Q: What does r²SCAN give for O substituting for As at the As core of an intrinsic (vacancy-type) Frank partial in GaAs in F4̄3m, #216 (Burgers vector b = 1/3⟨111⟩, dislocation line ∥ ⟨110⟩, stacking fault plane (111), most stable core found, defect spacing along the line 16.0 Å) (remark: this method missed its lab check in Si; the clean core has a lower form, which was corrected for; includes the potential of a charged line, which depends on the cell)?
A: The dislocation binding energy of the defect with charge +1, positive if attractive is 1.80 eV and the dislocation binding energy of the defect with charge -1, positive if attractive is 1.95 eV.

Q: What does ωB97M-V//ωB97X-D3(BJ) give for gaseous Ga(OH)(Me-amd)2 (name: bis(N,N'-dimethylacetamidinato)(hydroxo)gallium)?
A: The cation relaxation energy (E_relaxed − E_neutral geometry) is -0.44 eV.

Q: What does rev-vdW-DF2//r2SCAN+rVV10 give for a neutral S atom on N's site in clean InN(0001)-(2×2) with In adatoms (cell cross-section 1.30 nm² parallel to the surface) (remark: r2SCAN+rVV10 missed its lab check; the polar slab has an unscreened field)?
A: The ΔE_seg from layer 6 to layer 2, negative when the atom prefers layer 2 is -1.06 eV and the layer-6-to-layer-4 segregation energy, negative values favour segregation is -0.25 eV.

Q: What does r2SCAN+rVV10 give for HfO₂:(Y,H) in the polar Pca2₁ phase, 3.12% cation-site Y and 1.56% anion-site H (σ = 0, Hf₃₁YO₆₃H SQS (one configuration), homogeneous P reversal through P4_2/nmc)?
A: The mean anion displacement between the two polarization states, relative to the cations is 0.564 Å and the mean effective charge of an anion over its switching displacement is -1.91 e.

Task: estimate the DD-PBE0 on HSE06 geometries result for a zirconium atom occupying an aluminum lattice site adjacent to a zinc atom occupying an aluminum lattice site (Zr_Al–Zn_Al) in wurtzite AlN (charge +1, spin 1/2, about Cs symmetry, nucleus: Zn with 4 N at 1.96 to 2.18 Å, part of the defect, 2.18 Å from the atom with the most spin) (remark: the isotropic part lacks core polarization).
Answer: ⁶⁷Zn isotropic hyperfine interaction A_iso -54.5 MHz and axial hyperfine parameter b(⁶⁷Zn) (where A∥ = a + 2b) 9.41 MHz

Q: What does r²SCAN give for a freestanding nanowire (growth direction [001], diameter 0.45 nm) of Pt₂Si in I4/mmm, #139 (wire stoichiometry Pt₄Si₂, 6 atoms in the 1D unit cell) (remark: partly reconstructed from the ideal cut)?
A: The smeared DOS at E_F (Fermi level inside the gap) is 0.461 states/(eV atom).

Q: What does r²SCAN give for a missing nitrogen atom near the interface of Al₀.₅Ga₀.₅N coherently grown on GaN(0001) (3.6 Å into GaN from interface 2, N-face GaN (0001̄) / Al₀.₅Ga₀.₅N, 4-fold Ga coordination) (remark: one site in one model; shallow levels aren't counted)?
A: The stable charge state q for E_F anywhere in the GaN band gap is 1 e.

Q: What does PBEsol ΔSCF on HSE06 geometries give for an O atom (bonded to 3 Al at 1.74 to 1.84 Å; 2.1 Å from the defect's centre; 1.8 Å into the amorphous Al2O3 from the interface) at an O vacancy (charge 0; 0.5 Å into the amorphous Al2O3 from the interface) in a stack of amorphous Al₂O₃/amorphous SiO₂ heterostructure (remark: atoms' shifts narrowly missed their lab check; one small model of the interface)?
A: The O 1s CLS vs. mean BE inside defect-free a-Al₂O₃ is 0.15 eV, the O 1s initial-state shift with respect to the average binding energy in the interior of the amorphous Al₂O₃ without the defect is 0.20 eV and the core-hole relaxation contribution to the O 1s chemical shift vs. the defect-free a-Al₂O₃ interior average is -0.05 eV.

Q: What does PBEsol on r2SCAN geometries give for one impact of a neutral 25 eV F atom on clean monoclinic HfO₂(1̄11) surface (perpendicular impact, aimed 0.80 Å laterally from an O atom lying 1.2 Å beneath the top and 1.59 Å from a Hf atom 1.2 Å beneath the top, 0 K slab) (remark: not checked against measurements; one trajectory, not a mean)?
A: The residual energy change of the relaxed slab with the F and everything it emitted, at rest, versus the pristine slab and the isolated projectile is -1.65 eV.

Task: estimate the HSE06 result for manganese in an interstitial position (Mnᵢ) in zinc-blende AlP (remark: a lower state may be missing; less sure for a partly filled d or f shell; this method missed its lab check).
Answer: (2+/+) level relative to the valence band maximum 1.51 eV, (2+/+) level's depth below the conduction band minimum 0.77 eV, (+/0) level relative to the valence band maximum 2.13 eV and donor ionization energy (+/0) 0.16 eV

Q: What does r²SCAN give for Al on Zr's site next to Cl on O's site in monoclinic ZrO2 in P21/c (charge 0, on the O site with 3 Zr at 2.05 to 2.16 Å) (remark: such values missed their lab check)?
A: The O 1s initial-state CLS (binding-energy scale, perfect-crystal reference) of one atom at a distance of 3.6 Å from the defect centre is 0.00 eV, the O 1s initial-state CLS (binding-energy scale, perfect-crystal reference) of one atom at a distance of 3.8 Å from the defect centre is -0.05 eV, the O 1s initial-state CLS (binding-energy scale, perfect-crystal reference) of one atom at a distance of 3.9 Å from the defect centre is 0.10 eV, the O 1s initial-state CLS (binding-energy scale, perfect-crystal reference) of one atom at a distance of 4.0 Å from the defect centre is 0.03 eV, the O 1s initial-state CLS (binding-energy scale, perfect-crystal reference) of one atom at a distance of 5.1 Å from the defect centre is 0.20 eV and the O 1s initial-state CLS (binding-energy scale, perfect-crystal reference) of one atom at a distance of 5.3 Å from the defect centre is 0.21 eV.

Q: What does optB88-vdW//rev-vdW-DF2 give for the surface reaction Ru(CH₃C(O)CHC(CH₂)O)(ads) → Ru(ads) + CH₃C(O)CHC(CH₂)O(ads) on RuAl(110), Al/Ru-terminated (remark: this method puts whole depositions too far uphill)?
A: The Δ_rE for separately adsorbed species is 0.21 eV.